DFT results

formula  space group  system  theory  remark  result
gas-phase dissociation AlMe3 → AlMe2 + CH3  -  -  CCSD(T)//ωB97X-D3(BJ)  not checked against measurements  bond dissociation energy at 0 K 3.54 eV
one Pd atom on a substrate-free 1T-PtSe<sub>2</sub> single layer with an isolated Se vacancy in the upper atomic plane of Se  -  adsorption from the upper side, relaxed  r2SCAN+rVV10  this method missed its lab check  z (mid-plane of the sheet = 0) 1.40 Å
ZrO<sub>2</sub>  P4<sub>2</sub>/nmc, no. 137  point defect Gd<sub>Zr</sub>  DFT-HSE06  this charge state isn't settled  nearest-neighbor Gd-O distance (charge state +1) 2.20 Å; off-centre displacement of the Gd atom at charge +1 0.06 Å; nearest-neighbor Gd-O distance (charge state -1) 2.26 Å; off-centre displacement of the Gd atom at charge -1 0.00 Å
isolated C⁰–Fe⁰ atom pair  -  lowest electronic state found, relative to the separated-atom limit  scalar-relativistic ωB97M-V  not checked against measurements  potential energy of interaction with the atoms 0.1 Å apart 11118.2 eV; potential energy of interaction with the atoms 0.125 Å apart 7753.4 eV; potential energy of interaction with the atoms 0.15 Å apart 5653.8 eV; potential energy of interaction with the atoms 0.2 Å apart 3240.7 eV; potential energy of interaction with the atoms 0.25 Å apart 1994.0 eV; potential energy of interaction with the atoms 0.3 Å apart 1304.1 eV